DFT results

hafnium cobalt nickel silicide (Hf2Co3NiSi4) [No. 115] / PBEsol+SOC / density of states within about 0.2 eV of the Fermi level 0.653 states/eV per atom / largest spin moment on one atom 0.344 μB / largest orbital moment on one atom, in size 0.024 μB
yttrium copper oxide (YCuO3) [No. 167], +1.6% equibiaxial strain in (0001), other strain components zero / DFT-HSE06 / density of states within about 0.2 eV of the Fermi level 0.175 states/eV per atom / energy relative to the unstrained cell 7.727 meV/atom / mean in-plane stress, positive in tension 6.996 GPa
potassium tantalum oxide (KTaO2) [No. 194] / DFT-HSE06 / computed band gap 2.17 eV
Mg3Nb6O11 [P-3m1], +1.5% biaxial strain in the (10-10) plane / GW (G0W0@r2SCAN) / computed smallest direct gap 1.596 eV
magnesium molybdenum sulfide (MgMo5S8) [No. 216], same cell size and shape as MgMo5Se8 / DFT-r2SCAN / bulk modulus 56 GPa
half-Heusler TiNiGe [F-43m], +0.8% uniaxial strain along [111] / DFT-r2SCAN / hole mass (harmonic mean over directions) 0.801 m_e / energy relative to the unstrained cell 0.746 meV/atom / uniaxial stress, positive in tension 2.017 GPa
Sc5Sb4S [No. 71], under uniaxial strain of -1.6% in the [010] direction / DFT-PBEsol / volume 22.7 Å³ per atom
intermetallic V3Pd [No. 221] / AM05 / computed band gap 0.00 eV [measured: V3Pd (A15, Pm-3n): band gap 0 eV (a metal, no gap)]
tungsten niobium selenide (WNb3Se8) [No. 187] / LAK / density of states within about 0.4 eV of the Fermi level 0.553 states/eV per atom
intermetallic RuAgCu2 [No. 10] / DFT-HSE06 (remark: doubtful: it includes the strain energy of another functional's geometry) / energy of formation 0.34 eV per atom
titanium zirconium vanadium telluride (TiZrVTe6) [No. 8], +0.8% (001) biaxial strain / rVV10 / density of states within about 0.2 eV of the Fermi level 0.641 states/eV per atom / spin polarisation near the Fermi level 60.27 % / largest spin moment on one atom 1.598 μB / energy relative to the unstrained cell 0.817 meV/atom / mean in-plane stress, positive in tension 0.506 GPa
intermetallic Rh5Ni [No. 65] / r2SCAN+rVV10 / energy of formation 0.05 eV per atom
FeCoPd4Ni5 [Cm], +1.5% biaxial strain in the (001) plane / DFT-HSE06 / net moment 1.00 μB per atom
Al3Ga3S6TeSe2 [Cm] / BLYP+D3(BJ) / hole mass (harmonic mean over directions) 0.790 m_e
YbSbO4 [I41/amd] / DFT-HSE06 / density 7.079 g/cm³ / mean distance to the nearest neighbour 1.930 Å / lattice constant a 7.099 Å / lattice constant c 6.681 Å / mean distance from the Sb site to its 4 nearest neighbours 1.870 Å
intermetallic Co4NiPt4Cu [No. 8], pressure: 4.5 GPa / DFT-PBEsol / density of states within about 0.2 eV of the Fermi level 1.005 states/eV per atom / spin polarisation near the Fermi level -57.16 % / largest spin moment on one atom 1.895 μB